First-principles data

beta-silicon nitride, (0001) biaxial strain, ε = +1.5% | GFN1-xTB (tight binding) | ΔE vs. the undeformed cell: 6.435 meV per atom | direction-averaged in-plane stress σ_ip (positive for tension): 5.970 GPa
Ti3Se2O4 (C2), (001) biaxial strain, ε = -1.5% | DFT-PBE | mean atomic volume: 24.9 Å3/atom
Sn5Si7 (Cm) | DFT-PBE | calculated E_gap: 0.00 eV
Sc2Se2Te, isolated sheet | HSEsol | electron affinity: 4.49 eV
inverse spinel MgGa2O4 (Imma), -0.8% uniaxial strain along [010] | DFT-PBEsol | calculated E_gap: 2.67 eV
CrSc2AsP (Pnma) | DFT-PBE | maximum atom-resolved spin moment: 2.430 μ_B
B2S2Te (I41md) | DFT-PBE | mean atomic volume: 17.1 Å3/atom
Al4TaW (Imma) | DFT-PBE | volumetric mass density: 8.314 g/cc | mean NN distance: 2.706 angstrom | lattice parameter along the a axis: 3.964 angstrom | length of lattice vector b: 3.974 angstrom | lattice constant c: 23.98 angstrom | mean distance d_avg of the 12 nearest atoms from the W site: 2.785 angstrom
Zn2CdMgO4 (Amm2), uniaxially strained by +0.8% along [010] | PET-OMat-S (machine-learned potential) (remark: without LO-TO splitting) | highest phonon wavenumber at q = 0 (without LO–TO splitting): 557 1/cm
SmCo2Al3 (P6/mmm), +1.5% biaxial strain in the (0001) plane, other dimensions held | DFT-PBEsol | mean NN distance: 2.575 angstrom | min. Co–1NN distance: 2.459 angstrom | maximum distance from Co to its first-shell neighbors: 2.459 angstrom
Mn2LiNaO4 (P2) | DFT-PBEsol | m_h* (harmonic average over directions): 0.898 m_0 | maximum atom-resolved spin moment: 2.991 μ_B
Al2SrB2O7 (R32), in the unit cell of BaAl2B2O7 | r²SCAN+rVV10 | m_e*: 0.53 m_0